Computed values

1. HCHO on Co/Si-terminated CoSi(100): rev-vdW-DF2 (remark: this method missed its lab check) adsorption energy (negative if bound) -1.47 eV, formation energy (against CH4(g), H2O(g) and H2(g)) 0.87 eV
2. bond-breaking step that turns adsorbed CH$_3$C(CH$_2$)OH into adsorbed CH$_3$C(CH)OH plus hydrogen adatom on Al/Co-terminated CoAl(110): optB88-vdW//rev-vdW-DF2 (remark: not checked against measurements) reaction energy (each species adsorbed separately) -0.33 eV